Calculated properties

We ran r2SCAN+rVV10 with HSE06 band edges on hexagonal MoTe$_{2}$(0001) with a 4H-CdBr$_{2}$(0001) [4H polytype] overlayer and found that its valence band offset ΔE$_{v}$ (positive if lower in MoTe$_{2}$) is -2.74 eV and its conduction band offset ΔE$_{c}$ (positive if lower in MoTe$_{2}$) is -0.0632 eV.
When P3221 SiO2(01-11) on C2/c LaNbO4(110) is calculated with r2SCAN+rVV10 with HSE06 band edges, the valence band offset ΔE$_{v}$ (positive if lower in LaNbO$_{4}$) is -1.20 eV and the conduction band offset ΔE$_{c}$ (positive if lower in LaNbO$_{4}$) is 1.41 eV.
When monoclinic InTaO$_{4}$(11$\bar{1}$) with a monoclinic HfO$_{2}$(111) overlayer is calculated with r2SCAN+rVV10 with HSE06 band edges, the valence band offset ΔE$_{v}$ (positive if lower in InTaO$_{4}$) is 0.484 eV and the conduction band offset ΔE$_{c}$ (positive if lower in InTaO$_{4}$) is 0.790 eV.
When hexagonal InGaO$_{3}$(11$\bar{2}$0) with a cubic CdS(110) overlayer is calculated with r2SCAN+rVV10 with HSE06 band edges, the valence band offset ΔE$_{v}$ (positive if lower in InGaO$_{3}$) is 1.60 eV and the conduction band offset ΔE$_{c}$ (positive if lower in InGaO$_{3}$) is 0.414 eV.
When α-ZnAl$_{2}$S$_{4}$(110) with a tetragonal InGaP$_{2}$(100) [zincblende (110)] overlayer is calculated with r2SCAN+rVV10 with HSE06 band edges, the valence band offset ΔE$_{v}$ (positive if lower in ZnAl$_{2}$S$_{4}$) is 1.48 eV and the conduction band offset ΔE$_{c}$ (positive if lower in ZnAl$_{2}$S$_{4}$) is -0.153 eV.
We ran r2SCAN+rVV10 with HSE06 band edges on orthorhombic SnS(100) with a cubic AlSb(110) overlayer and found that its valence band offset ΔE$_{v}$ (positive if lower in SnS) is 0.933 eV and its conduction band offset ΔE$_{c}$ (positive if lower in SnS) is 1.26 eV.
When orthorhombic AgCu$_{2}$PS$_{4}$(010) with a cubic NaCl(100) overlayer is calculated with r2SCAN+rVV10 with HSE06 band edges, the valence band offset ΔE$_{v}$ (positive if lower in AgCu$_{2}$PS$_{4}$) is -1.72 eV and the conduction band offset ΔE$_{c}$ (positive if lower in AgCu$_{2}$PS$_{4}$) is 2.47 eV.
When rhombohedral RbLaO$_{2}$(0001) with a cubic KCl(100) overlayer is calculated with r2SCAN+rVV10 with HSE06 band edges, the valence band offset ΔE$_{v}$ (positive if lower in RbLaO$_{2}$) is -4.68 eV and the conduction band offset ΔE$_{c}$ (positive if lower in RbLaO$_{2}$) is -2.83 eV.